crystal & space group & case & functional & remark & A$_{iso}$(²⁹Si) [MHz] & anisotropic ²⁹Si hyperfine constant b (A∥ = a + 2b) [MHz] \\
\hline
Si & - & complex of the Cr interstitial and B on a lattice site, charge 0, spin 5/2, about C3v symmetry, nucleus: Si with 4 Si at 2.36 to 2.41 Å and 1 Cr at 2.79 Å, 2.79 Å from the atom with the most spin, mean of 3 alike & r2SCAN on HSE06 geometries & the isotropic part lacks core polarization & 0.19 & -1.50 \\
4H-SiC & - & Ni interstitial, 4H polytype, charge +2, spin 1, about C3v symmetry, nucleus: Si with 4 C at 1.85 to 1.94 Å and 1 Ni at 2.56 Å, 2.56 Å from the atom with the most spin, mean of 3 alike & DD-PBE0 on HSE06 geometries & the isotropic part lacks core polarization & -3.69 & -0.92 \\
beta-Si$_{3}$N$_{4}$ & P6$_{3}$/m & C atom occupying a Si lattice site, charge +1, spin 1/2, about Cs symmetry, nucleus: Si with 4 N at 1.73 to 1.75 Å, 3.35 Å from the atom with the most spin, mean of 2 alike & DD-PBE0 on HSE06 geometries & the isotropic part lacks core polarization & 2.68 & -0.60 \\
sinoite (Si$_{2}$N$_{2}$O) & - & complex of the Si vacancy and a F atom occupying an O lattice site, charge -1, spin 1, about C1 symmetry, nucleus: Si with 1 O at 1.62 Å and 3 N at 1.68 to 1.74 Å, 1.68 Å from the atom with the most spin & DD-PBE0 on HSE06 geometries & the isotropic part lacks core polarization & 16.2 & -1.38 \\